Calculated properties

PBEsol ΔSCF on r2SCAN+rVV10 geometries predicts that a Cl atom (bonded to Ge; accepting an H bond from O; one of 3 alike) of intact adsorbed GeCl4 on am-HfO2 with a surface OH concentration of 6.7 per nm² (surface coverage 0.84 nm⁻²) (remark: not checked against measurements; one small patch, and a learned potential made the glass; at best metastable, as a reacted form is lower) has a ΔBE(Cl 2p3/2) vs. Cl bonded to Ge in GeCl4(g) of -3.49 eV.
HSE06 ΔSCF on r2SCAN+rVV10 geometries gives a Cl atom (bonded to Sn; accepting an H bond from O; one of 2 alike) of intact adsorbed SnCl2 on SiO2(101) (α-cristobalite, single SiOH: 4.9 nm⁻²) (surface coverage 0.61 nm⁻²) (remark: not checked against measurements) a ΔBE(Cl 2p3/2) vs. Cl bonded to Sn in SnCl2(g) of -0.78 eV.
HSE06 ΔSCF on r2SCAN+rVV10 geometries gives a Cl atom (in CH3AlClO3; bonded to Al; accepting an H bond from O) of the adsorbed product of the step O-AlMeCl* + O3 → O-AlCl(OOOMe)* (earlier: AlMe2Cl monomer binds at O-H and loses Me as CH4) on hydroxylated α-Al2O3(0001), with 15.3 bridging OH per nm² (coverage 0.73 per nm²) (remark: not checked against measurements; the product may have lower forms) a Cl 2p3/2 core-electron binding-energy shift relative to molecular dimethylaluminium chloride in the gas phase, Cl bound to Al of -2.95 eV.